formula  symmetry  case  method  remark  result
Rh in place of one Al atom 4.0 Å below the Al-terminated Al3Ta(110) surface  -  -  RPBE on rescaled rev-vdW-DF2 geometries  the same calculation in rev-vdW-DF2 missed its lab check on pure metals  substitution energy (Rh taken from solid Rh, Al returned to solid Al) 0.62 eV
zinc-blende GaP  -  defect pair of nitrogen incorporated on the phosphorus sublattice and a gallium vacancy defect, charge -2, spin 1/2, about C1 symmetry, nucleus: N with 3 Ga at 1.91 Å, part of the defect, 4.11 Å from the atom with the most spin  r2SCAN on HSE06 geometries  -  quadrupole coupling eQVzz/h of ¹⁴N -3.41 MHz; net spin on the atom (in its Voronoi cell) 0.003 electrons
interstitial C at the Σ3 (112)[1$\bar{1}$0] symmetric tilt grain boundary in fluorite CoSi$_2$  -  solute in its most stable interstitial site, area per solute 1.04 nm²  r2SCAN  not checked against measurements; it's nearly two separate defects in one place  segregation energy from its most stable form, which pushes one Co off its site into an interstice, in bulk CoSi2 (negative if bound) -0.71 eV
HfO2/SiO2 on Si0.75Ge0.25(001) strained to Si  -  Si atom (bonded to 1 H at 1.48 Å and 3 Si at 2.32 to 2.35 Å; bonded to the added H; 4.7 Å into the Si0.75Ge0.25 from the Si0.75Ge0.25/SiO2 interface at the channel's upper face) at N on Si's site with added H (charge 0; 3.2 Å into the Si0.75Ge0.25 from the Si0.75Ge0.25/SiO2 interface at the channel's upper face) in a stack  PBEsol ΔSCF on HSE06 geometries  atoms' shifts narrowly missed their lab check; one small model of the interface; the alloy is an ordered stand-in; the frozen core made Si's shifts 12% too large in test molecules  core-level Si 2p binding-energy shift (relative to the mean line inside the Si0.75Ge0.25 without the defect) -0.18 eV; initial-state part of the Si 2p shift (relative to the mean line inside the Si0.75Ge0.25 without the defect) -0.39 eV; final-state (screening) part of the Si 2p shift (relative to the mean line inside the Si0.75Ge0.25 without the defect) 0.21 eV
bare Mo(110) surface  -  Cl atom (in Cl4Ta; bonded to Ta, and to Mo of the surface; one of 2 alike) of the adsorbed product of the step TaCl5 → TaCl4* + Cl*, coverage 0.89 × 10¹⁴ cm⁻²  PBEsol ΔSCF on r2SCAN+rVV10 geometries  not checked against measurements; the product may have lower forms  core-level Cl 2p3/2 binding-energy shift (relative to Cl bonded to Ta in gaseous TaCl5, a mean over 5 such atoms, after adding the adsorbate-free surface's work function) -2.09 eV
NiSi  Pnma, No. 62  calcium incorporated on the nickel sublattice, chemical potentials bounded by the elemental phases or spontaneous vacancy formation, competing compounds not considered  optB86b-vdW on r2SCAN geometries  not checked against measurements  solution energy (Ni-rich, Ca from bulk Ca) 3.98 eV; solution energy (Si-rich, Ca from bulk Ca) 3.00 eV
third intermediate in the aqueous cleavage of the Si-O bond of Si(CH3)(OH)2-OSi(OH)3 (a cluster model of a low-k organosilicate) by HF2⁻ with NH4⁺  -  3 further explicit waters, etchant at 1 mol/L, its parts already together, associative path; at this point: adduct  ωB97M-V/SMD//B3LYP-D4  -  Si-O Wiberg bond order (bond to the leaving group) 0.32; intrinsic atomic orbital charge on the central Si 1.84 e; intrinsic atomic orbital charge on the leaving O -0.87 e; Si-F Wiberg bond order (new bond) 0.52
GaAs(110) surface with every top-layer Ga capped by one OH and every top-layer As capped by one H  -  reaction O-H* + SiH3(NiPr2) → O-SiH3* + HNiPr2 (first ligand exchange), 1.35 nm² slab cell  transition-state theory on HSE06-D3(BJ)//r2SCAN+rVV10  r2SCAN+rVV10 missed its lab check on barriers  log10 of the rate constant of crossing the barrier in s⁻¹ (from the adsorbed state, 100 °C) 4.0; log10 of the rate constant of crossing the barrier in s⁻¹ (from the adsorbed state, 200 °C) 5.8; log10 of the rate constant of crossing the barrier in s⁻¹ (from the adsorbed state, 300 °C) 7.0; log10 of the rate constant of crossing the barrier in s⁻¹ (from the adsorbed state, 400 °C) 7.8
amorphous In-Zn oxide (In:Zn = 2:1)  -  In atom (bonded to 5 O; 3.57 Å from the defect) at interstitial H (charge -1; as a hydroxyl; nearest metals Zn at 2.4 Å, Zn at 2.5 Å, In at 2.7 Å, In at 2.8 Å and In at 3.0 Å)  r2SCAN  such values missed their lab check, which had only other elements; a learned potential made the glass; metals trap two of the electrons, and in HSE06 such forms are almost never as stable as charge +1; includes a lasting rearrangement of the glass  quadrupole coupling C_Q of ¹¹⁵In 313 MHz; field-gradient asymmetry η 0.54
N_O point defect close to the interface of amorphous SiO$_2$ on amorphous InGaZnO$_4$  -  mixed Si/Zn coordination (2 Si, 1 Zn), 1.3 Å inside a-SiO$_2$ from interface 1  HISS  one site in one model; shallow levels aren't counted  stable charge with the Fermi level at the VBM of amorphous InGaZnO4 1 e; stable charge with the Fermi level at the CBM of amorphous InGaZnO4 -1 e
clean In$_{0.5}$Ga$_{0.5}$As(110) surface  -  etch step *GaF + HF(g) → *GaF-F + H (on 1 As) (HF splitting its H-F bond; once the site has reacted with 1 HF), periodic slab with a lateral area of 1.46 nm²  transition-state theory on HSE06-D3(BJ)//r2SCAN+rVV10  not checked against measurements; a higher saddle may lie on the way; the alloy is an ordered stand-in  log10 of the rate of crossing the barrier in s⁻¹ (from the gas at 1 Torr, per free site, 250 °C) 1.7; log10 of the rate of crossing the barrier in s⁻¹ (from the gas at 1 Torr, per free site, 600 °C) 2.2; log10 of the rate constant of crossing the barrier in s⁻¹ (from the adsorbed state, 25 °C) -4.8; log10 of the rate constant of crossing the barrier in s⁻¹ (from the adsorbed state, 250 °C) 3.1; log10 of the rate constant of crossing the barrier in s⁻¹ (from the adsorbed state, 600 °C) 7.3
Au  Fm$\bar{3}$m, No. 225  (110) cleavage, cleaved between atomic layers spaced 1.46 Å apart  r2SCAN  -  rigid separation energy (at a rigid opening of 1.4 Å) 1.548 J/m²; rigid separation energy (at a rigid opening of 1.9 Å) 1.899 J/m²; rigid separation energy (at a rigid opening of 2.6 Å) 2.154 J/m²; rigid separation energy (at a rigid opening of 3.6 Å) 2.277 J/m²; rigid separation energy (rigidly separated, far apart) 2.309 J/m²
reaction Ru(Me-amd)2(CO)2* → Ru(Me-amd)(CO)2* + Me-amd* on Ru(0001) precovered with 1.3 Me-amd per nm²  -  1.59 nm² cell, Me-amd: N,N'-dimethylacetamidinate  harmonic transition-state theory on r2SCAN+rVV10//rev-vdW-DF2  the same calculation in rev-vdW-DF2 missed its lab check on clean surfaces' barriers; the search may have missed a lower arrangement of the layer; may be too fast, as any rise to the separated fragments isn't counted  log10 of the forward rate constant in s⁻¹ (200 °C) 9.0; log10 of the forward rate constant in s⁻¹ (300 °C) 9.7; log10 of the forward rate constant in s⁻¹ (400 °C) 10.2; log10 of the reaction probability per collision from the gas (300 °C, if the layer doesn't block it) 0.0
hydroxylated anatase TiO$_2$(001) surface (4.7 terminal OH/nm²)  -  surface O atom (bonded to H and Ti, and to Ti of the adsorbate; donating an H bond to O; 0.3 Å below the adsorbate-free surface's top heavy atom) beside the adsorbed product of the step O-TiF3* + H2O → O-TiF2(OH)* + HF (earlier: TiF4 binds at O-H and loses F as HF), coverage 0.78 × 10¹⁴ cm⁻²  PBEsol ΔSCF on r2SCAN+rVV10 geometries  its lab check passed, but had no case like this; the real surface's full reconstruction is left out; the product may have lower forms  core-level O 1s binding energy (from the vacuum level of the adsorbate-free surface, calibrated to one measured line) 536.58 eV; core-level O 1s binding-energy shift (relative to the substrate's own line) 0.90 eV
HfO$_2$/SiO$_2$ on a (110)-oriented silicon substrate  -  O atom (bonded to 4 Hf at 2.11 to 2.35 Å; 2.1 Å from the defect's centre; 1.6 Å into the amorphous HfO2 from the SiO2/HfO2 interface nearest the channel's upper face) at an O vacancy (charge 0; 3.5 Å into the amorphous HfO2 from the SiO2/HfO2 interface nearest the channel's upper face) in a stack  r2SCAN ΔSCF on HSE06 geometries  atoms' shifts narrowly missed their lab check; one small model of the interface; includes this model's interface dipole  core-level O 1s binding-energy shift (relative to the mean line inside the amorphous SiO2 on the channel's upper face without the defect) -1.16 eV
reaction Ir(cod)(Cp)* → Ir(Cp)* + cod* on Ir(211) precovered with 7.7 NH per nm²  -  1.82 nm² cell, cod: 1,5-cyclooctadiene  optB88-vdW//rev-vdW-DF2  the same calculation in rev-vdW-DF2 missed its lab check on clean surfaces' barriers; the clean surface was searched harder than the layer; DFT didn't follow the whole path; the clean surface's value is doubtful; it binds differently on the clean surface  energy of the transition state less that on the clean surface, both relative to the gas 0.30 eV